Computed values

GeO6TaY [P312], -3% biaxial strain in the (0001) plane by N12 -> onset of strong absorption (10 per μm) 4.533 eV, reflectance at 589 nm 13.62 %, refractive index at 589 nm 2.170, extinction coefficient at 589 nm 0.000, refractive index at 193 nm 2.060, extinction coefficient at 193 nm 0.884
CsCaSbCl6 [P312], -0.5% biaxial strain in the (0001) plane by DD-r²SCANH -> onset of strong absorption (10 per μm) 5.997 eV, reflectance at 589 nm 6.471 %, refractive index at 589 nm 1.682, extinction coefficient at 589 nm 0.000, refractive index at 193 nm 1.841, extinction coefficient at 193 nm 2.001